DFT results

ωB97M-V//ωB97X-D3(BJ) run on gaseous PtMe3(NH2), name: amidotrimethylplatinum finished: ΔE_relax (cation, neutral geometry → cation geometry) = -0.69 eV, energy change on structural relaxation of the anion after vertical electron attachment = -1.07 eV
ωB97M-V//ωB97X-D3(BJ) run on gaseous AsCl2(hmds), name: (bis(trimethylsilyl)amino)dichloroarsine finished: ΔE_relax (cation, neutral geometry → cation geometry) = -0.60 eV
ωB97M-V//ωB97X-D3(BJ) run on gaseous Cr(CO)4(SMe2), name: tetracarbonyl(dimethyl sulfide)chromium (remark: a ground state's spin is unsure) finished: ΔE_relax (cation, neutral geometry → cation geometry) = -0.41 eV